{"compound": "Cu(dmap)2 adsorbed on Al/Cu-terminated θ-CuAl2(101)", "system": "dmap: 1-dimethylamino-2-propoxide", "method": "rev-vdW-DF2", "remark": "a bond is so stretched that an adsorbate may be little more than its pieces; some starts fell apart, so it may be short-lived", "shortest bond from adsorbate Cu to surface Cu [Å]": 2.39, "shortest bond from adsorbate Cu to surface Al [Å]": 2.50, "shortest bond from adsorbate O to surface Al [Å]": 1.77, "shortest bond from adsorbate O to surface Cu [Å]": 2.16, "longest C-C bond length within the adsorbate [Å]": 1.53, "longest C-O bond length within the adsorbate [Å]": 1.45}
{"compound": "CuCl adsorbed on Al/Cu-terminated η2-CuAl(001) (axes b < c < a)", "method": "rev-vdW-DF2", "shortest bond from adsorbate Cu to surface Cu [Å]": 2.43, "shortest bond from adsorbate Cu to surface Al [Å]": 2.48, "shortest bond from adsorbate Cl to surface Al [Å]": 2.33, "Cu-Cl bond length within the adsorbate [Å]": 2.25}